Computed values

rev-vdW-DF2 predicts that a neutral selenium-site vacancy (V(Se)) in SnGeS2Se2 (space group C2/m) (relative to the pure elements, supercell of 36 atoms) has a ΔEf of 0.99 eV.
MACE-MPA-0 (machine-learned potential) predicts that neutral aluminum on the indium site (Al(In)) in AlGaIn2O6 (space group P-6m2) (relative to the pure elements, supercell of 30 atoms) has a ΔEf of -2.82 eV.
r2SCAN gives the (100) surface of WGeSi (space group Cmmm) (7.0 Å film) a D(E) averaged from about 0.2 eV below to about 0.2 eV above EF of 0.580 states/eV per atom.
rVV10 predicts that the (1 0 0) surface of NiRuSi2 (space group Pmn21) (9.0 Å thick film) (remark: doubtful: it includes the strain energy of another functional's geometry) has a surface energy of 2.15 J m⁻².
PBE predicts that the (10-10) surface of NiAs-type PtSb (space group P63/mmc) (3.7 Å film) has a computed Eg of 0.00 eV. In the lab, bulk PtSb (B8_1, P63/mmc) shows a band gap of 0 eV (a metal, no gap).
LDA gives a scandium substitutional on vanadium (Sc(V)) in a sheet of vanadium tetrafluoride (1/4 substitution) a unit cell dimension a of 4.544 Å, a length of lattice vector b of 5.499 Å, a distance between the outermost atomic planes of 2.996 Å, a ⟨d⟩ from the doped site to its 6 NNs of 2.006 Å and a per-atom area change ΔA/A0 of 0.341 %.
vdW-DF-C09 predicts that neutral hydrogen in an interstitial position (H(i)) in ordered Zr0.5Ti0.5S2 (space group P-3m1) (relative to the pure elements, supercell of 24 atoms) (remark: doubtful: it includes the strain energy of another functional's geometry) has a ΔEf of 0.13 eV.
PBE gives ThCr2Si2-type Ir2LaSi2 a D(E) averaged from about 0.2 eV below to about 0.2 eV above EF of 0.376 states/eV per atom.
PBEsol gives an indium substitutional on lead (In(Pb)) in CdPbSSe (space group R3m) (1/7 substitution) a unit cell dimension a of 4.087 Å, a unit-cell edge length c of 22.86 Å, a ⟨d⟩ from the doped site to its 3 NNs of 2.716 Å and a ΔV/V (per-atom volumes) of -0.772 %.
r2SCAN predicts that the (11-20) surface of CuNiCo (space group P3m1) (3.7 Å thick film) has a net magnetic moment μ of 0.92 μ_B/atom.
PET-MAD-S 1.6 (machine-learned potential) predicts that BiVNa2O6 (space group R3) has a C44 of 27.12 GPa, a frequency of the highest optical mode at Γ in the computed cell of 712.7 1/cm, a Poisson's ratio from the Hill-averaged bulk and shear moduli of 0.295, a polycrystalline longitudinal sound velocity of 4.912 km s⁻¹, a transverse sound velocity vt of the polycrystalline aggregate of 2.647 km s⁻¹ and a Debye temperature (elastic) of 377.1 K.
PBE gives Nb2YLaO8 (space group C2) a unit cell dimension a of 7.349 Å, a length of lattice vector b of 11.39 Å and a unit-cell edge length c of 5.232 Å.